Computed values

| crystal | symmetry | system | theory | remark | highest zone-center phonon [cm⁻¹] |
|---|---|---|---|---|---|
| KIrS2 (potassium iridium sulfide) | R-3m | - | MACE-MPA-0 (machine-learned potential) | without LO-TO splitting | 344 |
| La4Al3GaO12 (lanthanum aluminum gallium oxide) | P-1 | - | SevenNet-0 (machine-learned potential) | without LO-TO splitting | 707 |
| HfPb2GeO8 | Cmm2 | - | GGA-PBEsol | without LO-TO splitting | 738 |
| Hf2ZrRh | P4/mmm | +1.6% uniaxial strain along [110] | PET-MAD-S 1.6 (machine-learned potential) | without LO-TO splitting | 154 |